Simulation summary

r2SCAN gives Ga_Ge^{0} in LaIr2GaGe [P4/nmm, no. 129] (cell size N_atoms = 30) a density of states N(E) averaged over approximately EF ± 0.4 eV of 0.529 states/eV per atom. HSE06 gives Bi_Sb (4-fold site) in LaCuPdSb2 [Cmme, no. 67] (substituted fraction x = 1/12) an energy of substitution of 0.3 eV.